Computed values

According to r2SCAN, a (102)-oriented FeAsP surface (space group No. 19) has a r²SCAN adsorption energy E_ads of molecularly adsorbed H2 of -0.76 eV.
At the r2SCAN level, the (010) surface plane of K2SnO3 (potassium stannate) (space group No. 62) shows a r²SCAN adsorption energy E_ads of molecularly adsorbed H2 of -0.12 eV.
At the r2SCAN level, a (0001)-oriented Ba9W7O27 surface (space group No. 166) shows a r²SCAN adsorption energy E_ads of molecularly adsorbed H2 of -0.07 eV.
At the r2SCAN level, a (010)-oriented Ba2GeSiN4 surface (space group No. 36) shows a r²SCAN adsorption energy E_ads of molecularly adsorbed H2 of -0.12 eV.
At the r2SCAN level, a (001)-oriented La3Sb2Se3 surface (space group No. 11) shows a r²SCAN adsorption energy E_ads of molecularly adsorbed H2 of -0.10 eV.
At the r2SCAN level, a (110)-oriented Sc4SeS4 surface (space group No. 87) shows a r²SCAN adsorption energy E_ads of molecularly adsorbed H2 of -0.25 eV.
At the r2SCAN level, a (110)-oriented lambda-tantala surface shows a r²SCAN adsorption energy E_ads of molecularly adsorbed H2 of -0.16 eV.
At the r2SCAN level, a (001)-oriented Sc4Bi2O surface (space group No. 139) shows a r²SCAN adsorption energy E_ads of molecularly adsorbed H2 of -0.24 eV.
At the r2SCAN level, a (100)-oriented CoGeSe surface (space group No. 14) shows a r²SCAN adsorption energy E_ads of molecularly adsorbed H2 of -0.59 eV.
According to r2SCAN, a (-212)-oriented Ba8Bi2O11 surface (space group No. 2) has a r²SCAN adsorption energy E_ads of molecularly adsorbed H2 of -0.10 eV.
At the r2SCAN level, the (111) surface plane of HfZrO4 (HZO) (space group No. 13) shows a r²SCAN adsorption energy E_ads of molecularly adsorbed H2 of -0.22 eV.
At the r2SCAN level, the (001) surface of Y2BiO2 (space group I4/mmm) shows a r²SCAN adsorption energy E_ads of molecularly adsorbed H2 of -0.23 eV.
According to r2SCAN, a (211)-oriented FeCoSi2 surface (space group No. 225) has a r²SCAN adsorption energy E_ads of molecularly adsorbed H2 of -0.43 eV.
At the r2SCAN level, a (011)-oriented Ba2MnO3 surface (space group No. 62) shows a r²SCAN adsorption energy E_ads of molecularly adsorbed H2 of -0.14 eV.
According to r2SCAN, the (100) surface of MoTcO6 (space group Fm-3m) has a r²SCAN adsorption energy E_ads of molecularly adsorbed H2 of -0.09 eV.
At the r2SCAN level, a (100)-oriented CoTi7N8 surface (space group No. 225) shows a r²SCAN adsorption energy E_ads of molecularly adsorbed H2 of -0.07 eV.